DFT results

TaCu$_{2}$Al intermetallic in Cmmm was studied in HSE, where its electronic density of states near the Fermi level (within about 0.4 eV) equals 0.392 states/eV per atom.
Within r²SCAN, Ag$_{2}$CuAuGa$_{8}$ intermetallic in I4/mmm is found to have an electronic density of states near the Fermi level (within about 0.4 eV) of 0.291 states/eV per atom and a mixing energy relative to AgCuGa$_{4}$ and AgAuGa$_{4}$ in the P4/mmm structure of 1.368 meV per atom.
Mg3Y6CuNi2 in Cmmm was studied in AM05, where its electronic density of states near the Fermi level (within about 0.4 eV) equals 0.824 states/eV per atom.
Within r²SCAN, PtSi$_{2}$ (platinum silicide) in Cmce (at the lattice parameters of NiSi$_{2}$) is found to have an electronic density of states near the Fermi level (within about 0.4 eV) of 0.213 states/eV per atom.
ordered W$_{0.25}$Mo$_{0.75}$ in C2/m was studied in PBEsol+SOC, where its electronic density of states near the Fermi level (within about 0.4 eV) equals 0.628 states/eV per atom.
Within r2SCAN+SOC, LaLuAg$_{2}$Cu$_{2}$Zn$_{6}$ in Imm2 (biaxial ε$_{∥}$ = -0.8%, (010) plane) is found to have an electronic density of states near the Fermi level (within about 0.4 eV) of 0.433 states/eV per atom.
Hf$_{2}$ZrC (hafnium zirconium carbide) in C2/m was studied in HSE, where its electronic density of states near the Fermi level (within about 0.4 eV) equals 0.635 states/eV per atom, its maximum zone-centre phonon frequency ω$_{max}$ of the modelled cell equals 604.4 cm^-1 and its mixing energy relative to Zr$_{3}$C and Hf$_{3}$C in the Immm structure equals 14.66 meV per atom.
Y$_{6}$Si$_{3}$Te$_{2}$S in C2/m was studied in TM, where its electronic density of states near the Fermi level (within about 0.4 eV) equals 0.300 states/eV per atom.
HfTa$_{2}$O$_{4}$ (hafnium tantalum oxide) in I4$_{1}$/amd was studied in TASK (remark: doubtful), where its electronic density of states near the Fermi level (within about 0.4 eV) equals 0.272 states/eV per atom.
HfTa$_{2}$C$_{2}$ (hafnium tantalum carbide) in Immm was studied in DFT-LDA, where its electronic density of states near the Fermi level (within about 0.4 eV) equals 0.314 states/eV per atom.
YLuZnIn in I-4m2 was studied in optB88-vdW, where its electronic density of states near the Fermi level (within about 0.4 eV) equals 0.665 states/eV per atom.
TiTaNb$_{2}$Ge$_{2}$ (titanium tantalum niobium germanide) in P4mm was studied in r²SCAN, where its electronic density of states near the Fermi level (within about 0.4 eV) equals 0.462 states/eV per atom.